{"formula": "a-InGaZnO4 model prepared by cooling at 3 K/ps", "case": "O atom (neighbours Ga at 1.82 Å (which has 4 O), Ga at 1.89 Å (4 O), In at 2.24 Å (6 O); 1.53 Å from the defect) at an O vacancy (charge +2; the missing O was bonded to 2 Ga and 1 Zn; nearest metals Ga at 1.9 Å, Ga at 2.0 Å, Zn at 2.7 Å, Zn at 2.8 Å and Zn at 3.2 Å), broadening = 1 eV, energy calibrated to expt. ZnO peak", "xc": "LAK with a full core hole on r²SCAN geometries", "remark": "not checked against measurements; a learned potential made the glass", "oxygen K-edge photoabsorption cross section at peak 1 of 2 [Mb]": 1.20, "O K-edge absorption cross section at the 2nd of 2 peaks [Mb]": 0.64}